Computed values

At the PBEsol level, CsAu2Br3 (cesium gold bromide) in Cmcm, #63 shows a lowest Γ-point phonon frequency excluding acoustic modes (imaginary reported as negative) of -41.89 1/cm, a direction-averaged optical dielectric constant of 4.861 and a zero-frequency electronic refractive index (directional average) of 2.205.
When unstrained CrLaO3 (Pnma) is measured, the ordered moment is 2.45 μB (for Cr, 4.2 K). At the mBJ level, rhombohedral CrLaO3 (biaxial ε_∥ = -3%, (10-10) plane) shows a maximum site-projected spin moment of 2.620 Bohr magnetons.